DFT results

According to HSE, Al substituting for Si (Al_Si) in quartz (SiO2) (#154) (charge 0, spin 1/2, about C1 symmetry, nucleus: O with 2 Si at 1.60 to 1.62 Å, 2.57 Å from the atom with the most spin) (remark: HSE06, which gave the structure, may spread the hole too far) has a site-projected net spin of p character (PAW sphere) of 0.064 electrons.
At the HSE level, N substituting for O complexed with H in an interstitial position (N_O–H_i) in monoclinic ZrO2 (charge +1, spin 1/2, on the O site with 3 Zr at a mean 2.09 Å, about C1 symmetry, nucleus: O with 3 Zr at 2.06 to 2.16 Å, 2.64 Å from the atom with the most spin) (remark: this charge is never the stable one) shows a site-projected net spin of p character (PAW sphere) of 0.071 electrons.